Computed values

With HSE06, we obtain for Cr at an interstitial site in α-germanium selenide (space group Pnma) a distance from the Cr atom to its nearest neighbour, Se (charge +2) of 2.49 Å, a distance from the Cr atom to its nearest neighbour, Se (charge +1) of 2.50 Å and a distance from the Cr atom to its nearest neighbour, Se (charge 0) of 2.38 Å.

With DD-RSH-CAM, we obtain for Cr at an interstitial site in zinc selenide a distance from the Cr atom to its nearest neighbour, Se (charge +2) of 2.69 Å and a distance from the Cr atom to its nearest neighbour, Se (charge +1) of 2.54 Å.

Calculations on Cr-for-W substitution in a freestanding 2H-phase WSe$_2$ monolayer with HSE06 (remark: such sites, shapes and spins missed their lab check) yield a distance from the Cr atom to its nearest neighbour, Se (charge +1) of 2.46 Å, a Bader charge of the Cr atom (charge +1) of 1.07 e, a distance from the Cr atom to its nearest neighbour, Se (charge 0) of 2.48 Å, a Bader charge of the Cr atom (charge 0) of 1.07 e, a distance from the Cr atom to its nearest neighbour, Se (charge -1) of 2.44 Å and a Bader charge of the Cr atom (charge -1) of 1.10 e.

Calculations on a Cr dopant on a Ge site in cristobalite-like germanium diselenide (space group I$\bar{4}$2d) with DD-RSH-CAM yield a distance from the Cr atom to its nearest neighbour, Se (charge -2) of 2.53 Å and a displacement of the Cr atom from the lattice site (charge -2) of 0.04 Å.